Calculations on Ba substituting for Y (Ba<sub>Y</sub>) (site 1 of 3) in Y<sub>3</sub>ScO<sub>6</sub> (R3, #146) (substitution level 1/9) with DFT (r2SCAN) yield a net spin moment of the cell of 1 μB and a largest spin moment on one atom of 0.201 μB.
Calculations on a neutral Si vacancy (V<sub>Si</sub>) (next to 4 Ni, 2 Pt and 2 Si) in ordered PtNiGe<sub>0.5</sub>Si<sub>1.5</sub> (Pm, #6) (32 atoms/cell) with DFT (PBE) yield a density of states within about 0.4 eV of the Fermi level of 0.271 states/eV per atom.
Calculations on ordered Ga<sub>0.5</sub>Al<sub>0.5</sub>N (R-3m, #166) with DFT (PBE) yield a lattice constant a of 2.951 Å, a lattice constant c of 14.46 Å, a density of 5.696 g/cm³, a mean distance to the nearest neighbour of 2.071 Å and a shortest distance between two atoms of 2.055 Å.
With DFT (PBE), we obtain for an ordered Ba<sub>0.5</sub>Ca<sub>0.5</sub>F<sub>2</sub>(11-20) slab (R-3m, #166) (d<sub>slab</sub> = 8.4 Å) a computed band gap of 5.52 eV.
With DFT (r2SCAN), we obtain for FeCo<sub>2</sub> (P-6m2, #187) a density of states within about 0.2 eV of the Fermi level of 0.989 states/eV per atom, a spin polarisation near the Fermi level of -74.47 % and a largest spin moment on one atom of 2.679 μB.
Calculations on a rhombohedral Bi(11-20) slab (d<sub>slab</sub> = 9.2 Å) with DFT (PBE) (remark: doubtful) yield a density of states within about 0.2 eV of the Fermi level of 0.249 states/eV per atom.
Calculations on Sn substituting for Ge (Sn<sub>Ge</sub>) (site 3 of 4) in Ge<sub>2</sub>Si (P-1, #2) (substitution level 1/16) with DFT (PBE) (remark: doubtful) yield a substitution energy of 0.38 eV.
With r2SCAN+rVV10, we obtain for a two-dimensional structure of WMo<sub>2</sub>S<sub>3</sub>Se<sub>3</sub> (Cm, #8) (1 monolayer) (remark: doubtful: it includes the strain energy of another functional's geometry) an energy of formation of -0.79 eV per atom.
With DFT (PBE), we obtain for ordered Mg<sub>0.2</sub>Cd<sub>0.8</sub>O (C2/m, #12) a density of states within about 0.4 eV of the Fermi level of 0.021 states/eV per atom.
With CHGNet 0.3.0 (machine-learned potential), we obtain for the (11-20) surface of delafossite PdCoO2 (R-3m) (5.7 Å film) a surface energy of 0.62 J/m².
Calculations on AgInTeSe (Pmm2) with DFT (r2SCAN) yield a bulk modulus of 46 GPa.
Calculations on a W<sub>2</sub>CoNi(110) slab (Pmmm, #47) (d<sub>slab</sub> = 10.9 Å) with DFT (PBE) yield a density of states within about 0.2 eV of the Fermi level of 0.929 states/eV per atom.